DFT results

CdZn4Se4Te (#160) by PET-MAD-S 1.6 (machine-learned potential) => lowest optical phonon at the zone centre (negative if imaginary) 27.07 cm⁻¹
Li2HfCl6 (lithium hafnium chloride) (#148) by rVV10 => lowest optical phonon at the zone centre (negative if imaginary) 82.66 cm⁻¹
SrGaAlSe4 (P4/nbm) by PET-OMat-S (machine-learned potential) => lowest optical phonon at the zone centre (negative if imaginary) 44.61 cm⁻¹
La-Pd-Sn compound LaPd2Sn2 (#12) by PET-OMat-S (machine-learned potential) => lowest optical phonon at the zone centre (negative if imaginary) 16.21 cm⁻¹
Ca2LaAu2 (P4/mbm) by PET-OMat-S (machine-learned potential) => lowest optical phonon at the zone centre (negative if imaginary) 42.14 cm⁻¹
Hf6C5O (#12) by PBEsol => lowest optical phonon at the zone centre (negative if imaginary) 127.8 cm⁻¹
Cd4ZnSSe4 (#160) by Stillinger-Weber (force field) => lowest optical phonon at the zone centre (negative if imaginary) 40.40 cm⁻¹
Ti2VCN2 (#139) by SevenNet-0 (machine-learned potential) => lowest optical phonon at the zone centre (negative if imaginary) 138.9 cm⁻¹
Cd2ZnS2Te (Imm2) by PET-MAD-S 1.6 (machine-learned potential) => lowest optical phonon at the zone centre (negative if imaginary) 45.35 cm⁻¹
ScCrO4 (I41/amd) by PBEsol => lowest optical phonon at the zone centre (negative if imaginary) 98.16 cm⁻¹
La3AlO (lanthanum aluminum oxide) (#63) by SevenNet-l3i5 (machine-learned potential) => lowest optical phonon at the zone centre (negative if imaginary) 47.59 cm⁻¹
Sc-Zn compound Sc4Zn (#139) by PBEsol => lowest optical phonon at the zone centre (negative if imaginary) 99.42 cm⁻¹
Au-Zn-Al compound Au8ZnAl2 (#2) by PBEsol => lowest optical phonon at the zone centre (negative if imaginary) 37.67 cm⁻¹
W2TiVO8 (tungsten titanium vanadium oxide) (#44) by PBEsol => lowest optical phonon at the zone centre (negative if imaginary) 131.7 cm⁻¹
Cd2HgSe2Te (#156) by PBEsol => lowest optical phonon at the zone centre (negative if imaginary) 21.94 cm⁻¹
Y2PtGa2 (C2/m) by PBEsol => lowest optical phonon at the zone centre (negative if imaginary) 68.83 cm⁻¹